(100) tetragonal NbPd8 surface (I4/mmm, #139), t_film = 16.5 Å / HSE / work function Φ: 4.7 eV